DFT results

According to HISS, a Ge DB (three Ge back bonds) with the DB atom replaced by N near the Al2O3/Ge(001) interface (in the germanium, 0.3 Å away from interface 1 with Al2O3, top (001) face) (remark: one site in one model; includes a wider rearrangement of the stack; not checked against measurements) has a passivation reaction energy (negative if exothermic) exchanging atoms with N2 molecules and Ge (Fermi level at mid-gap of Ge) of 2.21 eV.